With DFT-r2SCAN, we obtain for Ti2CuAl3 (space group R-3m) (+2.25% biaxial strain in the (11-20) plane, other dimensions held) a density of states within about 0.2 eV of the Fermi level of 0.448 states/eV per atom, a spin polarisation near the Fermi level of -43.94 %, a largest spin moment on one atom of 0.843 μB, an energy relative to the unstrained cell of 14.50 meV/atom and a mean in-plane stress, positive in tension of 6.495 GPa.
With r2SCAN+rVV10, we obtain for AlCuNiZr (space group P6_3mc) a density of states within about 0.2 eV of the Fermi level of 0.554 states/eV per atom.